Simulation summary

PBEsol run on AgAuSn intermetallic (I4mm), (100) facet, d_slab = 7.3 Å finished: surface energy = 0.8 J m-2
MACE-MPA-0 (machine-learned potential) run on LaNi₂Si (lanthanum nickel silicide) (R-3m), (11-20) facet, d_slab = 6.0 Å finished: surface energy = 1.3 J m-2
PET-MAD-S 1.6 (machine-learned potential) run on Ru₂GaP (ruthenium gallium phosphide) (P2₁), (100) facet, d_slab = 4.8 Å finished: surface energy = 1.7 J m-2
LDA run on ordered NiGe₀.₅Si₀.₅(001) (P2₁/m), d_slab = 11.5 Å (remark: doubtful: it includes the strain energy of another functional's geometry) finished: surface energy = 1.7 J m-2
optB88-vdW run on FePt2Ni (Pmmm), (110) surface, 8.6 Å film (remark: doubtful: it includes the strain energy of another functional's geometry) finished: surface energy = 2.1 J m-2
PBEsol run on HfZrNbN₃ (hafnium zirconium niobium nitride) (Imm2), (010) facet, d_slab = 9.0 Å (remark: doubtful: it includes the strain energy of another functional's geometry) finished: surface energy = 1.8 J m-2
PBEsol run on RuAl₂ intermetallic (I4/mmm), (110) facet, d_slab = 17.8 Å (remark: doubtful: it includes the strain energy of another functional's geometry) finished: surface energy = 2.0 J m-2
PBE run on Sb4SeTe5 (C2/m), (010) surface, 8.5 Å film finished: surface energy = 0.2 J m-2
PBEsol run on FeNiB2 (Amm2), (010) surface, 4.3 Å film finished: surface energy = 3.4 J m-2
EAM (force field) run on TiW₂ intermetallic (C2/m), (100) facet, d_slab = 7.8 Å finished: surface energy = 2.2 J m-2
MACE-MPA-0 (machine-learned potential) run on AlInCO(11-20) (P3m1), d_slab = 3.4 Å finished: surface energy = 0.8 J m-2
r2SCAN+D4 run on CsCl-type potassium chloride(110), d_slab = 7.9 Å (remark: doubtful: it includes the strain energy of another functional's geometry) finished: surface energy = 0.3 J m-2; vs experiment: KCl (Fm-3m): surface energy 0.11 J/m² (298 K)
r2SCAN+rVV10 run on RuNiSi₂ (ruthenium nickel silicide) (Pmn2₁), (100) facet, d_slab = 7.5 Å (remark: doubtful: it includes the strain energy of another functional's geometry) finished: surface energy = 2.4 J m-2
r2SCAN run on L12 InLa₃(111), d_slab = 11.7 Å finished: surface energy = 0.8 J m-2
PBEsol run on CsCl-type PtAl(110), d_slab = 10.8 Å finished: surface energy = 1.2 J m-2
PBE+D3(BJ) run on germania(001) (I4₁/amd), d_slab = 11.4 Å (remark: doubtful: it includes the strain energy of another functional's geometry) finished: surface energy = 1.9 J m-2
LDA run on B2 FeCo(110), d_slab = 11.9 Å (remark: doubtful: it includes the strain energy of another functional's geometry) finished: surface energy = 3.0 J m-2
PET-OMAD-S (machine-learned potential) run on AgAs2 (Pnnm), (001) surface, 9.1 Å film finished: surface energy = 0.6 J m-2
PBE+D4 run on CsCl (Pm-3m), (110) surface, 8.4 Å film finished: surface energy = 0.2 J m-2
PBEsol run on InAl3As4 (I4/mmm), (100) surface, 8.1 Å film finished: surface energy = 0.5 J m-2
revPBE run on B2 MnNi(110) (Pm-3m), d_slab = 10.1 Å (remark: doubtful: it includes the strain energy of another functional's geometry) finished: surface energy = 1.8 J m-2
vdW-DF-C09 run on L12 CdPt₃(111), d_slab = 9.2 Å (remark: doubtful: it includes the strain energy of another functional's geometry) finished: surface energy = 1.9 J m-2
PET-OMat-S (machine-learned potential) run on LiCuH2 (I-42d), (110) surface, 4.5 Å film finished: surface energy = 0.6 J m-2
PET-OMat-S (machine-learned potential) run on Fe₃Ni intermetallic (Cmmm), (010) facet, d_slab = 5.8 Å finished: surface energy = 2.4 J m-2